Compound, Space group, Case, Method, Remark, Result
CaScSe2, -, "(100) film, about 8 Å thick ({110} on the underlying cubic axes)", TASK, -, density of states within about 0.2 eV of the Fermi level 0.339 states/eV per atom
Ni2SnAs, "Pmmn, #59", -, DFT (PBEsol), -, density of states within about 0.2 eV of the Fermi level 0.545 states/eV per atom; shear modulus (Hill average) 50.86 GPa; Young's modulus (Hill average) 136.3 GPa; Poisson's ratio (Hill average) 0.340; longitudinal speed of sound in a polycrystal 4.967 km/s; transverse speed of sound in a polycrystal 2.445 km/s
CsCl-type ThSb, -, "(110) slab, 10.8 Å thin film", DFT (PBEsol), -, density of states within about 0.2 eV of the Fermi level 0.877 states/eV per atom
Ta4MoVC6, "C2/m, #12", "(100) slab, 9.3 Å thin film", SG4, doubtful, density of states within about 0.2 eV of the Fermi level 0.355 states/eV per atom